Simulation summary

GGA-PBEsol predicts that Al5MoRh4 [P4/mmm] (on the lattice of Ti5MoRh4) has a single-crystal elastic constant C44 of 87.88 GPa and a largest single-site spin moment (m_max) of 0.558 Bohr magnetons.
r²SCAN gives Au₆In [R3̄] a formation energy of -0.01 eV per atom.
r2SCAN+D3(BJ) predicts that C₄H₁₅B₁₁Br₆Si [P1̄] (remark: doubtful: the cell isn't fully relaxed) has a formation energy of -0.37 eV per atom.
HSEsol gives UAuSb2 [P4/nmm] (+2% biaxial strain in the (001) plane) a calculated band gap Eg of 0.00 eV.
rev-vdW-DF2 gives Cu₂Ta₃ [I4/mmm] an average DOS within approximately ±0.2 eV of the Fermi level of 0.569 states/eV per atom.
PET-OMat-S (machine-learned potential) gives Hg₂Mn₂SeTe₃ [P3m1] a Hill shear modulus of 11.70 GPa, a Hill-averaged Young's modulus of 31.63 GPa, a single-crystal elastic constant C11 of 51.84 GPa, a single-crystal elastic constant C12 of 30.33 GPa, a single-crystal elastic constant C13 of 24.87 GPa and a single-crystal elastic constant C33 of 57.26 GPa.
PET-MAD-S 1.6 (machine-learned potential) predicts that Ag₂GaMg₆ [P3̄m1] (remark: without LO-TO splitting) has a top zone-centre optical mode of 288 cm⁻¹.
rev-vdW-DF2 gives IrRhPt4Al8 [P2/m] a calculated band gap Eg of 0.00 eV.
LDA gives MgN₂V [R3̄m] (FM) a magnetization M of 0.00 μB per atom.
r²SCAN gives CaH₆Si [R3̄] an average volume per atom of 9.3 Å³/atom.
GGA-PBEsol gives NiTa₄ [I4/m] an average volume per atom of 16.4 Å³/atom.
HSE gives CrSe₂Te₄W₂ [P3m1] a calculated band gap Eg of 0.00 eV.
r²SCAN predicts that BaSr2MgSb2O [I4mm] (remark: doubtful) has a hole effective mass (harmonic mean over directions) of 0.422 m₀.
r²SCAN predicts that Al₃Bi₃In₃P₂Sb [Pmm2] has a D_calc of 5.688 g/cm3, a mean nearest-neighbour distance of 2.600 Å, a lattice constant a of 4.346 Å, a b lattice parameter of 13.30 Å, a cell length c of 6.243 Å and a Bi-site bond length averaged over the 4 nearest neighbours of 2.788 Å.
GGA-PBEsol gives Sr2HfNbO6 [P4/mmm] an average volume per atom of 13.4 Å³/atom.
r²SCAN gives AsInMgSe [R3m] a D_calc of 4.399 g/cm3, a mean nearest-neighbour distance of 2.608 Å, a lattice constant a of 4.272 Å, a cell length c of 20.99 Å and a Mg-site bond length averaged over the 4 nearest neighbours of 2.606 Å.
PBEsol+SOC gives LaOs₂ [Fd3̄m] (at the lattice parameters of UOs₂) an average DOS within approximately ±0.2 eV of the Fermi level of 1.040 states/eV per atom.
GGA-PBEsol gives CoCu₂Nb [P4/mmm] (remark: doubtful: the cell is unstable against strain in DFT) a single-crystal elastic constant C11 of 224.5 GPa, a single-crystal elastic constant C12 of 263.1 GPa, a single-crystal elastic constant C13 of 132.4 GPa, a single-crystal elastic constant C33 of 264.2 GPa and a single-crystal elastic constant C44 of 39.47 GPa.
vdW-DF-cx predicts that Zr3W3C5 [Cm] (-2% biaxial strain in the (001) plane) has an average DOS within approximately ±0.4 eV of the Fermi level of 0.366 states/eV per atom.
HSEsol gives As₃Mg₂Ni₁₀P [C2] an average DOS within approximately ±0.4 eV of the Fermi level of 0.389 states/eV per atom.
AM05 gives MoRu₂Ti [P4/mmm] (remark: doubtful: the average over energy may be far from the value at the Fermi level itself, and can even change the other way) an average DOS within approximately ±0.2 eV of the Fermi level of 0.767 states/eV per atom.
rSCAN predicts that AsCdGaSe [R3m] has a hole effective mass (harmonic mean over directions) of 0.101 m₀.
r²SCAN gives AuBr₂I₃Rb₂ [P1̄] a formation energy of -1.14 eV per atom.
GGA-PBEsol predicts that GaMnRh₂ [Fm3̄m] has an average DOS within approximately ±0.2 eV of the Fermi level of 0.612 states/eV per atom, a mean Fermi velocity ⟨vF⟩ of 2.201 10⁵ m/s, a spin polarization near EF of 86.54 % and a largest single-site spin moment (m_max) of 3.288 Bohr magnetons.